Computed values

According to hybrid DFT (HSE06), a Si atom (bonded to 1 H at 1.60 Å and 3 Si at 2.34 to 2.35 Å; bonded to the added H; 2.3 Å into the Si from the interface) at interstitial H (charge +1; 1.3 Å into the Si from the interface) in a stack of pseudomorphic Si on Si0.75Ge0.25(001) (remark: one small model of the interface) has a Si IAO charge (ground state) of 0.23 e. According to hybrid DFT (HSE06), a Si atom (bonded to 2 O at 1.63 to 1.69 Å and 1 C at 2.15 Å; 2.6 Å from the defect's centre; 1.5 Å into the amorphous SiO2 from the interface) at interstitial C (charge 0; 0.9 Å into the 4H-SiC from the interface) in a stack of SiO2/4H-SiC(1-100) (remark: one small model of the interface; includes a wider rearrangement of the stack; atoms move off their sites) has a Si IAO charge (ground state) of 0.84 e.